DFT results

We ran r2SCAN+rVV10 on a surface Ru atom (bonded to 9 Ru, and to Pt of the adsorbate; level with the adsorbate-free surface's top heavy atom; one of 3 alike) beside reacted Pt(MeCp)Me3 (split into C2H6Pt (on Ru), C6H7 (on Ru) and CH3 (on Ru)) on bare Ru(0001) (coverage 0.99 per nm²) (remark: other products may be lower) and found that its shortest bond length Ru-Ru is 2.56 Å, its longest bond length Ru-Ru is 2.75 Å and its bond length Ru-Pt (to the adsorbate) is 2.57 Å.